Computed values

single tungsten adatom on Ru(0001) whose surface layer is a quarter Mn by transition-state theory on RPBE with PBEsol's prefactor (remark: not checked against measurements; the added element's arrangement is assumed) -> per-path rate constant for hopping in the lowest-barrier direction at 25 °C 5.4e-06 s⁻¹, per-path rate constant for hopping in the lowest-barrier direction at 100 °C 0.020 s⁻¹, per-path rate constant for hopping in the lowest-barrier direction at 250 °C 220 s⁻¹, per-path rate constant for hopping in the lowest-barrier direction at 400 °C 40000 s⁻¹
single adsorbed Cu atom on Cu(100) surface-alloyed with Cr to 25% of the top layer by transition-state theory on r²SCAN+rVV10 with PBEsol's prefactor (remark: not checked against measurements; the added element's arrangement is assumed) -> per-path rate constant for hopping in the lowest-barrier direction at 25 °C 140 s⁻¹, per-path rate constant for hopping in the lowest-barrier direction at 100 °C 18000 s⁻¹, per-path rate constant for hopping in the lowest-barrier direction at 250 °C 4.4e+06 s⁻¹, per-path rate constant for hopping in the lowest-barrier direction at 400 °C 9.5e+07 s⁻¹